Computed values

Formula & Symmetry & Case & Method & Remark & Result \\
\hline
wurtzite BeO & P63mc & Pt on Be's site & DD-RSH-CAM & - & free-to-bound emission linewidth at 300 K (hole capture in charge state -1) 0.82 eV \\
Al4Sb3As & P-43m & Ag on Al's site, an ordered alloy & DD-RSH-CAM & - & full width at half maximum of the emission band at 300 K for electron capture at charge -1 0.21 eV \\
InAl7N8 & Cm & platinum on the indium site, an ordered alloy & DD-RSH-CAM & - & free-to-bound emission linewidth at 300 K (hole capture in charge state -1) 0.56 eV \\
InAl3P4 & P-43m & silicon on the phosphorus site, an ordered alloy & DD-RSH-CAM & this method missed its lab check on levels & full width at half maximum of the emission band at 300 K for electron capture at charge 0 0.32 eV \\
ferroelectric LiTaO3 & R3c & Fe on Li's site & HSE06 & this method missed its lab check on levels & free-to-bound emission linewidth at 300 K (hole capture in charge state +1) 0.69 eV \\
beta-gallium oxide & - & cobalt on the gallium site, on the 4i site with 6 O neighbours at a mean 2.00 Å & DD-RSH-CAM & this method missed its lab check on levels & free-to-bound emission linewidth at 300 K (hole capture in charge state -1) 0.71 eV \\
Al7BN8 & Cm & silver on the aluminum site, an ordered alloy, on the 4b site with 4 N neighbours at a mean 1.90 Å & DD-RSH-CAM & - & full width at half maximum of the emission band at 300 K for electron capture at charge -1 0.58 eV \\
rhombohedral lanthanum aluminate & - & vanadium on the aluminum site & HSE06 & this method missed its lab check on levels & full width at half maximum of the emission band at 300 K for electron capture at charge +1 0.73 eV \\
rhombohedral molybdenum disulfide & - & bromine on the sulfur site, on the 3a site with 3 Mo neighbours at a mean 2.40 Å & DD-RSH-CAM & this method missed its lab check on levels & free-to-bound emission linewidth at 300 K (hole capture in charge state 0) 0.20 eV \\
rutile germanium dioxide & P4_2/mnm & gadolinium on the germanium site & DD-RSH-CAM & this method missed its lab check on levels & full width at half maximum of the emission band at 300 K for electron capture at charge 0 0.79 eV \\
inverse spinel zinc orthostannate & P4_122 & barium on the zinc site, on the 4c site with 4 O neighbours at a mean 1.99 Å & HSE06 & a charge may not be stable & full width at half maximum of the emission band at 300 K for electron capture at charge +1 0.52 eV \\
MgZn7Se8 & F-43m & bismuth on the selenium site, an ordered alloy, on the 16e site with 4 Zn neighbours at a mean 2.47 Å & HSE06 & not checked against measurements & free-to-bound emission linewidth at 300 K (hole capture in charge state -1) 0.32 eV \\
2H-molybdenum diselenide & - & cobalt interstitial & HSE06 & a lower state may be missing; a charge may not be stable; this method missed its lab check on levels & free-to-bound emission linewidth at 300 K (hole capture in charge state 0) 0.18 eV \\
MgZnSe2 & P-4m2 & potassium on the zinc site, an ordered alloy & HSE06 & a lower state may be missing; a charge may not be stable; not checked against measurements & full width at half maximum of the emission band at 300 K for electron capture at charge 0 0.35 eV \\
alpha-tellurium dioxide & P4_12_12 & palladium interstitial & HSE06 & a lower state may be missing; this method missed its lab check on levels & free-to-bound emission linewidth at 300 K (hole capture in charge state 0) 0.66 eV \\
MgAl2O4 spinel & Fd-3m & interstitial Ag & HSE06 & a lower state may be missing; this method missed its lab check on levels & full width at half maximum of the emission band at 300 K for electron capture at charge +2 0.78 eV \\
t-zirconia & - & beryllium on the zirconium site & DD-RSH-CAM & - & full width at half maximum of the emission band at 300 K for electron capture at charge +3 0.96 eV \\
1T-hafnium disulfide & P-3m1 & cobalt on the hafnium site & HSE06 & this method missed its lab check on levels & full width at half maximum of the emission band at 300 K for electron capture at charge 0 0.30 eV \\
Mg3CdTe4 & P-43m & gold on the cadmium site, an ordered alloy & HSE06 & - & full width at half maximum of the emission band at 300 K for electron capture at charge 0 0.28 eV \\
tetragonal barium titanate & P4mm & platinum on the titanium site & DD-RSH-CAM & the perfect host is probably unstable at 0 K; a charge may not be stable & free-to-bound emission linewidth at 300 K (hole capture in charge state -1) 0.85 eV \\
luzonite Ga3AlAs4 & P-43m & vanadium (V, which isn't a vacancy) on Ga's site, an ordered alloy & DD-RSH-CAM & this method missed its lab check on levels & free-to-bound emission linewidth at 300 K (hole capture in charge state -1) 0.25 eV \\
Zn4SeS3 & P-43m & oxygen interstitial, an ordered alloy & HSE06 & a lower state may be missing; a charge may not be stable; this method missed its lab check on levels & full width at half maximum of the emission band at 300 K for electron capture at charge +1 0.51 eV \\
zinc-blende ZnS & F-43m & Cu on Zn's site & DD-RSH-CAM & this method missed its lab check on levels & full width at half maximum of the emission band at 300 K for electron capture at charge 0 0.29 eV \\
2H-MoTe2 & P63/mmc & Br on Te's site & DD-RSH-CAM & this method missed its lab check on levels & free-to-bound emission linewidth at 300 K (hole capture in charge state 0) 0.23 eV \\
indium gallium zinc oxide & R3m & cobalt interstitial & HSE06 & a lower state may be missing; this method missed its lab check on levels & free-to-bound emission linewidth at 300 K (hole capture in charge state +1) 0.64 eV \\
GaAlSb2 & P-4m2 & tantalum interstitial, an ordered alloy & HSE06 & a lower state may be missing; this method missed its lab check on levels & full width at half maximum of the emission band at 300 K for electron capture at charge +2 0.18 eV \\
MgZnO2 & Pmc2_1 & gold on the magnesium site, an ordered alloy & DD-RSH-CAM & this method missed its lab check on levels & free-to-bound emission linewidth at 300 K (hole capture in charge state -1) 0.60 eV \\
zinc-blende cadmium telluride & F-43m & bismuth on the tellurium site & HSE06 & not checked against measurements & full width at half maximum of the emission band at 300 K for electron capture at charge 0 0.31 eV \\
Ge4SeS3 & P-1 & carbon on the sulfur site, an ordered alloy, on the 2i site with 3 Ge neighbours at a mean 2.43 Å & HSE06 & a charge may not be stable & full width at half maximum of the emission band at 300 K for electron capture at charge -1 0.30 eV \\
zinc-blende gallium phosphide & F-43m & lead on the gallium site & HSE06 & this method missed its lab check on levels & free-to-bound emission linewidth at 300 K (hole capture in charge state 0) 0.28 eV \\
HZO & Cmmm & cerium on the hafnium site & HSE06 & not checked against measurements & free-to-bound emission linewidth at 300 K (hole capture in charge state -1) 0.74 eV \\
cubic boron arsenide & - & bromine on the arsenic site & DD-RSH-CAM & - & free-to-bound emission linewidth at 300 K (hole capture in charge state 0) 0.21 eV \\